DFT results

aqueous [SiF5(OH)]²⁻, octahedral, singlet by B3LYP-D4/C-PCM with no outer waters => shortest bond distance d(Si–F) 1.714 angstrom, longest Si–F bond length 1.729 angstrom, bond length R(Si–OH) 1.756 angstrom